r2SCAN ΔSCF on r2SCAN+rVV10 geometries predicts that a surface Hf atom (bonded to 6 O, and to Cl of the adsorbate; 1.5 Å below the adsorbate-free surface's top heavy atom) beside reacted HCl (split into Cl (on Hf) and H (on O)) on surface-hydroxylated m-HfO₂(1̄11) (2.3 OH_t and 2.3 OH_br per nm²) (coverage 0.76 × 10¹⁴ cm⁻²) (remark: its lab check passed, but had no case like this; its calibration, in a metal, may not carry over; other products may be lower; less sure for a transition metal in a compound) has a Hf 4f7/2 core-level binding energy (CLBE, from the surface's pre-adsorption vacuum level, aligned to one measured peak) of 21.41 eV.
HSE06 ΔSCF on r2SCAN+rVV10 geometries gives a Hf atom (bonded to 4 F, and to 2 O of the surface) of intact adsorbed HfF4 on α-cristobalite SiO₂(101) slab with single (Q3) silanols at a coverage of 4.9 nm⁻² (coverage 0.61 × 10¹⁴ cm⁻²) (remark: its lab check passed, but had no case like this; its calibration, in a metal, may not carry over; less sure for a transition metal in a compound) a Hf 4f7/2 core-level binding energy (CLBE, from the surface's pre-adsorption vacuum level, aligned to one measured peak) of 23.69 eV.